Calculated properties

| Formula | Symmetry | System | Theory | Remark | Result |
|---|---|---|---|---|---|
| orthorhombic Ti5In intermetallic | Amm2, orthorhombic | (010) slab, 5.9 Å film | HSE06 | doubtful: the cells may differ in a second way, such as a distortion that only some of them made, so their differences needn't come from the stated change | density of states within about 0.2 eV of the Fermi level 0.868 states/eV per atom |
| tetragonal Rh4Pt intermetallic | I4/m, tetragonal | - | vdW-DF3-opt1 | - | density of states within about 0.2 eV of the Fermi level 1.458 states/eV per atom |
| orthorhombic Co2Pt intermetallic | Pnma, orthorhombic | (100) slab, 5.1 Å film | LDA | - | density of states within about 0.2 eV of the Fermi level 1.177 states/eV per atom; spin polarisation near the Fermi level -62.88 %; largest spin moment on one atom 1.927 μB |
| LaRu2B2 | Fddd | - | HSE03 | - | density of states within about 0.2 eV of the Fermi level 0.318 states/eV per atom |
| NiCu2Si | I-4m2 | (100) surface, 7.2 Å film | HSE06 | - | density of states within about 0.2 eV of the Fermi level 0.327 states/eV per atom |
| NiAl5 | P-3m1 | (11-20) surface, 8.4 Å film | HSE06 | - | density of states within about 0.2 eV of the Fermi level 0.332 states/eV per atom |
| Na | Im-3m | (111) surface, 19.3 Å film | r²SCAN | doubtful | density of states within about 0.2 eV of the Fermi level 0.555 states/eV per atom |
| tetragonal Sn4SbAs2 | I-42m, tetragonal | (101) slab, 5.2 Å film | HSE06 | - | density of states within about 0.2 eV of the Fermi level 0.387 states/eV per atom |
| monoclinic HfVS2Se2 | Pm, monoclinic | - | r2SCAN+D3(BJ) | - | density of states within about 0.2 eV of the Fermi level 0.301 states/eV per atom; spin polarisation near the Fermi level 69.65 %; largest spin moment on one atom 1.337 μB |
| cubic MgYNiCu intermetallic | F-43m, cubic | (110) slab, 4.6 Å film | PBEsol | doubtful: the k-mesh, or the interpolation on it, may be too coarse | density of states within about 0.2 eV of the Fermi level 0.751 states/eV per atom |
| Sc5GeS4 | I4/m | (001) surface, 10.4 Å film | PBEsol | - | density of states within about 0.2 eV of the Fermi level 0.382 states/eV per atom |
| Ni2Sn3 intermetallic | - | slab model of the (0001) surface, about 11 Å thick, with Pd for the outermost Ni | PBEsol | - | density of states within about 0.2 eV of the Fermi level 0.536 states/eV per atom |
| tetragonal TaPd intermetallic | P4/nmm, tetragonal | (100) slab, 4.9 Å film | r2SCAN+SOC | - | density of states within about 0.2 eV of the Fermi level 0.945 states/eV per atom |
| Pt2Al intermetallic | - | slab model of the (100) surface, about 11 Å thick, with Ir for the outermost Pt | HSE06 | - | density of states within about 0.2 eV of the Fermi level 0.385 states/eV per atom |
| YNb2O6 | C2/m | - | HSE06 | - | density of states within about 0.2 eV of the Fermi level 0.275 states/eV per atom |
| orthorhombic Au4CuGa intermetallic | Cmmm, orthorhombic | (010) slab, 10.9 Å film | r2SCAN+D3(BJ)-ATM | - | density of states within about 0.2 eV of the Fermi level 0.334 states/eV per atom |
| tetragonal strontium zinc aluminum silicide SrZn2AlSi | I4mm, tetragonal | (100) slab, 6.4 Å film | HSE06 | doubtful | density of states within about 0.2 eV of the Fermi level 0.382 states/eV per atom |
| cubic TiPdNiSn intermetallic | F-43m, cubic | (110) slab, 11.0 Å film | WC | - | density of states within about 0.2 eV of the Fermi level 0.895 states/eV per atom |
| Ag2Cu3Al intermetallic | - | slab model of the (001) surface, about 13 Å thick (on the ordered crystal's own axes) | PBEsol+SOC | - | density of states within about 0.2 eV of the Fermi level 0.289 states/eV per atom |
| yttrium manganese palladium silicide YMnPdSi2 | - | slab model of the (100) surface, about 8 Å thick, with Re for the outermost Mn | LDA | - | density of states within about 0.2 eV of the Fermi level 0.730 states/eV per atom; spin polarisation near the Fermi level -26.75 %; largest spin moment on one atom 0.635 μB |
| monoclinic Fr2N2Br | C2/m, monoclinic | (010) slab, 7.4 Å film | PBEsol | - | density of states within about 0.2 eV of the Fermi level 0.522 states/eV per atom |
| tetragonal LaRhAsF | P4/nmm, tetragonal | - | PBEsol | - | density of states within about 0.2 eV of the Fermi level 0.431 states/eV per atom; shear modulus (Hill average) 65.77 GPa; Young's modulus (Hill average) 167.4 GPa; elastic constant C11 209.2 GPa; elastic constant C12 95.63 GPa; elastic constant C13 87.97 GPa |
| Ga-III | I4/mmm | - | PBEsol+D3 | - | density of states within about 0.2 eV of the Fermi level 0.353 states/eV per atom; mean Fermi velocity 17.44 10⁵ m/s |
| tetragonal CaScTiPt2 intermetallic | I-4m2, tetragonal | - | rev-vdW-DF2 | - | density of states within about 0.2 eV of the Fermi level 0.861 states/eV per atom |